atomic B on the Si-terminated C49-TiSi2(021) surface, axes a < c < b, 1.2 B atoms/nm², most stable site by rev-vdW-DF2 (remark: the real surface would probably be partly covered by its own adatoms) → largest atomic displacement in the host lattice 0.21 Å, host deformation energy 0.22 eV
transition state for diffusion of O into the Mo/Si-terminated tetragonal MoSi2(110) surface, O coverage 1.9 atoms/nm², between the most stable surface site and the most stable subsurface site up to 2.15 Å deep by rev-vdW-DF2 → largest atomic displacement in the host lattice 1.46 Å, host deformation energy 1.54 eV